First-principles data

r²SCAN+rVV10 run on O-substituted wurtzite AlN (anion-site fraction 6.25%) with compensating cation vacancies (cation-site fraction 2.08%), (0001) film at +2% biaxial strain, Al47N45O3 cell finished: mean Bader charge of O = -1.75 e